First-principles data

With PBEsol+DMFT, we obtain for RbMn2Cr3S8 (Cm) a largest lasting moment of a d shell in the paramagnet of 3.680 μB and a largest instantaneous moment of a d shell of 3.861 μB.
Calculations on the (100) surface of SrLaSi3 (Cmcm) (slab thickness = 9.0 Å) with DFT-HSE06 yield a work function of 3.53 eV.
Calculations on NbWCo10Pt2Al2 (Imm2) with optPBE-vdW yield a magnetic moment of 0.49 μB/atom.
With DFT-PBEsol, we obtain for ordered PdAu6Al0.5In0.5 (Cmmm) a volume of 16.7 Å³/atom.
With DFT-r2SCAN, we obtain for the (110) surface of CaMg2Y3 (P4/mmm) (slab thickness = 10.6 Å) a density of states within about 0.2 eV of the Fermi level of 1.297 states/eV per atom.
With MACE-MPA-0 (machine-learned potential), we obtain for Cu substituting for Pd in MgRh2PdB (P2/m) (1 in 6) a substitution energy of 0.61 eV.
With DFT-PBEsol, we obtain for a neutral vacant nickel site in Co3Ni3Cu (P63/m) (calculated in a cell of 28 atoms) a density of states within about 0.4 eV of the Fermi level of 1.138 states/eV per atom, a spin polarisation near the Fermi level of -68.42 %, a net spin moment of the cell of 27.03 μB and a largest spin moment on one atom of 1.749 μB.
Calculations on HfGaAlTl (F222) with r2SCAN+rVV10 yield a density of states within about 0.4 eV of the Fermi level of 0.262 states/eV per atom.